{"formula": "Hf3Rh3Si2Ge", "sg": "P3", "case": "gallium-on-silicon substitution (next to 3 Hf and 6 Rh), 1 in 6", "xc": "r2SCAN+rVV10", "remark": "doubtful: it includes the strain energy of another functional's geometry", "substitution energy E_sub [eV]": 0.55}
{"formula": "Ge3Si3N8", "sg": "Pm", "case": "C substituting for N (site 3 of 8), 1 in 16", "xc": "PBE+D3", "remark": "doubtful: it includes the strain energy of another functional's geometry", "substitution energy E_sub [eV]": 2.79}
{"formula": "rutile-type ZrO2", "case": "fluorine-on-oxygen substitution, 1 in 16", "xc": "SevenNet-l3i5 (machine-learned potential)", "substitution energy E_sub [eV]": 0.20}
{"formula": "SnSi3O8", "sg": "Pmmm", "case": "Sb substituting for Si (site 1 of 3), 1 in 9", "xc": "LDA", "remark": "doubtful: it includes the strain energy of another functional's geometry", "substitution energy E_sub [eV]": 7.65}
{"formula": "hafnium titanium carbide (HfTi2C3)", "sg": "P-3m1", "case": "scandium-on-hafnium substitution, 1 in 4", "xc": "r²SCAN", "substitution energy E_sub [eV]": 1.18}
{"formula": "beta-SiC", "case": "antimony-on-silicon substitution, 1 in 16", "xc": "MACE-MPA-0 (machine-learned potential)", "substitution energy E_sub [eV]": 3.59}
{"formula": "CSi3", "sg": "P-4m2", "case": "aluminum-on-silicon substitution (next to 2 C), 1 in 24", "xc": "GGA-PBEsol", "substitution energy E_sub [eV]": -0.85}
{"formula": "intermetallic Li3Bi", "sg": "P63/mmc", "case": "selenium-on-bismuth substitution, 1 in 6", "xc": "LDA", "substitution energy E_sub [eV]": -0.74}
{"formula": "LiAg", "sg": "R-3m", "case": "Cu substituting for Li, 1 in 16", "xc": "PET-OMat-S (machine-learned potential)", "substitution energy E_sub [eV]": 0.33}
{"formula": "AuInTe2", "sg": "R3m", "case": "Pt substituting for Au, 1 in 7", "xc": "GGA-PBEsol", "substitution energy E_sub [eV]": -0.03}
{"formula": "cobalt palladium silicide (Co3PdSi4)", "sg": "R3", "case": "aluminum-on-cobalt substitution, 1 in 12", "xc": "r²SCAN", "remark": "doubtful: it includes the strain energy of another functional's geometry", "substitution energy E_sub [eV]": 2.18}
{"formula": "WC-type TaC", "sg": "P-6m2", "case": "sulfur-on-carbon substitution, 1 in 18", "xc": "GGA-PBE", "substitution energy E_sub [eV]": -1.54}
{"formula": "intermetallic Sc6CdIn", "sg": "P-6m2", "case": "aluminum-on-indium substitution, 1 in 6", "xc": "GGA-PBEsol", "substitution energy E_sub [eV]": 0.19}
{"formula": "niobium tungsten sulfide (NbWS4)", "sg": "P-6m2", "case": "bromine-on-sulfur substitution (next to 3 W), 1 in 16", "xc": "PBE+D3(BJ)", "substitution energy E_sub [eV]": 1.01}
{"formula": "orthorhombic OsB2", "sg": "Pmmn", "case": "platinum-on-osmium substitution, 1 in 8", "xc": "r²SCAN", "remark": "doubtful: it includes the strain energy of another functional's geometry", "substitution energy E_sub [eV]": 1.78}
{"formula": "FeB-type TiSi", "sg": "Pnma", "case": "Sn substituting for Si, 1 in 16", "xc": "r²SCAN", "substitution energy E_sub [eV]": 1.98}
{"formula": "CuGaSiO4", "sg": "Cc", "case": "lead-on-copper substitution, 1 in 6", "xc": "r2SCAN+rVV10", "substitution energy E_sub [eV]": 0.39}
{"formula": "Ta5AuS", "sg": "F-43m", "case": "Te substituting for S, 1 in 4", "xc": "MACE-MPA-0 (machine-learned potential)", "substitution energy E_sub [eV]": 3.16}
{"formula": "Mg2SnSiN4", "sg": "I-4", "case": "germanium-on-silicon substitution, 1 in 4", "xc": "PET-OMat-S (machine-learned potential)", "substitution energy E_sub [eV]": 2.33}
{"formula": "intermetallic PtZn2", "sg": "Fm-3m", "case": "gold-on-platinum substitution, 1 in 8", "xc": "SevenNet-0 (machine-learned potential)", "substitution energy E_sub [eV]": 0.37}
{"formula": "CaZn2Sb2", "sg": "P-3m1", "case": "Cu substituting for Zn, 1 in 12", "xc": "r²SCAN", "substitution energy E_sub [eV]": 0.52}
{"formula": "Mo2SSe3", "sg": "P3m1", "case": "iron-on-molybdenum substitution (next to 6 Se), 1 in 8", "xc": "PET-OMat-S+D3(BJ) (machine-learned potential)", "substitution energy E_sub [eV]": 1.89}
{"formula": "Sb2SeTe2", "sg": "C2/m", "case": "bismuth-on-tellurium substitution (6-fold site), 1 in 12", "xc": "PET-OMAD-S+D3(BJ) (machine-learned potential)", "substitution energy E_sub [eV]": 0.78}
{"formula": "intermetallic NaAu2", "sg": "Fd-3m", "case": "cadmium-on-sodium substitution, 1 in 8", "xc": "GGA-PBE", "substitution energy E_sub [eV]": 0.66}
{"formula": "sodium lithium silver chloride (NaLiAg2Cl4)", "sg": "Pmm2", "case": "lead-on-lithium substitution, 1 in 4", "xc": "PET-MAD-S 1.6 (machine-learned potential)", "substitution energy E_sub [eV]": 2.71}
{"formula": "Cd3HgS2Se2", "sg": "Pmm2", "case": "arsenic-on-selenium substitution (next to 2 Cd and 2 Hg), 1 in 8", "xc": "GGA-PBE", "remark": "doubtful", "substitution energy E_sub [eV]": 1.60}
{"formula": "lithium ruthenium nitride (LiRuN)", "sg": "P63mc", "case": "manganese-on-ruthenium substitution, under +1.6% of biaxial strain in the (0001) plane (on the ordered crystal's own axes), 1 in 8", "xc": "GGA-PBE", "remark": "doubtful: it includes the strain energy of another functional's geometry", "substitution energy E_sub [eV]": -0.40}
{"formula": "intermetallic TiTaAl4", "sg": "Amm2", "case": "gallium-on-aluminum substitution (site 3 of 4), 1 in 24", "xc": "r²SCAN", "remark": "doubtful: it includes the strain energy of another functional's geometry", "substitution energy E_sub [eV]": 0.15}
{"formula": "TaW3Si8", "sg": "Fmmm", "case": "As substituting for Si (next to 5 Si and 5 W), 1 in 16", "xc": "r²SCAN", "substitution energy E_sub [eV]": 0.87}
{"formula": "NaCl-type YP", "case": "barium-on-yttrium substitution, 1 in 16", "xc": "r2SCAN+SOC", "remark": "doubtful: it includes the strain energy of another functional's geometry", "substitution energy E_sub [eV]": 3.01}
{"formula": "zinc-blende CdSe", "case": "chlorine-on-selenium substitution, 1 in 16", "xc": "PBEsol+D3(BJ)", "remark": "doubtful: it includes the strain energy of another functional's geometry", "substitution energy E_sub [eV]": 0.25}
{"formula": "intermetallic CuAl7", "sg": "P2/m", "case": "gallium-on-aluminum substitution (site 2 of 5), 1 in 28", "xc": "GGA-PBEsol", "substitution energy E_sub [eV]": 0.05}